Simulation summary

hydroxylated (001) face of anatase-phase TiO2 bearing 4.7 terminal OH groups per square nanometer, surface O atom (bonded to 2 Ti, and to Ti of the adsorbate; 0.8 Å below the adsorbate-free surface's top heavy atom) beside intact adsorbed TiCl4, at a coverage of 0.78/nm² by r2SCAN+rVV10 (remark: the real surface's full reconstruction is left out; a bond of the surface opens) -> O-Ti bond length (min) 2.18 Å, maximum O–Ti bond length 2.25 Å, bond length between surface O and adsorbate Ti 1.75 Å